First-principles data

With PBEsol, we obtain for AuCu2In in P4/mmm, #123 a formation energy per atom of -0.06 eV/atom.

With r2SCAN, we obtain for As2B3InSb2 in R3m, #160 a formation energy per atom of 0.23 eV/atom.

With BEEF-vdW, we obtain for Mo9TaTi2 in Immm, #71 a formation energy per atom of -0.13 eV/atom.

With PBEsol, we obtain for Y2ScNa3O6 in C2/m a formation energy per atom of -2.86 eV/atom.

With r2SCAN, we obtain for Li2ZnSnSTe3 in Cm a formation energy per atom of -0.75 eV/atom.

Calculations on AgHgPSe4 in Pc, #7 with rMS-RPBEl (remark: doubtful: it includes the strain energy of another functional's geometry) yield a formation energy per atom of -0.07 eV/atom.

With HSE06, we obtain for BaGaPt4 in F-43m, #216 a formation energy per atom of -0.58 eV/atom.

Calculations on RhPt2Al2 in P-3m1 with RPA@r²SCAN yield a formation energy per atom of -0.86 eV/atom.

Calculations on Ag4CaMg2Sr5 in I4/mmm, #139 with rev-vdW-DF2 yield a formation energy per atom of -0.20 eV/atom.

With RPA@r²SCAN, we obtain for CaO2Zn in P-4m2, #115 a formation energy per atom of -2.31 eV/atom.

With LDA, we obtain for K4NiP2S8 in P-1, #2 (remark: doubtful: it includes the strain energy of another functional's geometry) a formation energy per atom of -0.91 eV/atom.

Calculations on AsCrF6 in R-3, #148 with TM (remark: doubtful: it includes the strain energy of another functional's geometry) yield a formation energy per atom of -2.36 eV/atom.

With AM05, we obtain for InMn2P2 in Cmmm, #65 (remark: not the ground state; doubtful: it includes the strain energy of another functional's geometry) a formation energy per atom of -0.11 eV/atom.

With HSE06, we obtain for AuY3Zn2 in P-3m1, #164 a formation energy per atom of -0.57 eV/atom.

Calculations on B3InP2Sb2 in P3m1, #156 with RPA@r²SCAN yield a formation energy per atom of 0.18 eV/atom.

Calculations on AsNb2P in R3m, #160 with LDA (remark: doubtful: it includes the strain energy of another functional's geometry) yield a formation energy per atom of -0.72 eV/atom.